DFT results

hybrid DFT (HSE06) run on threefold-coordinated Si atom with one dangling bond and three C neighbours, near the interface between SiO2 and 4H-SiC(11-20), distance 0.8 Å from interface 2 into 4H-SiC (remark: one site in one model; shallow levels aren't counted) finished: thermodynamically stable charge state with EF at the 4H-SiC valence band maximum = 1 e, stable charge state at the CBM of 4H-SiC = -1 e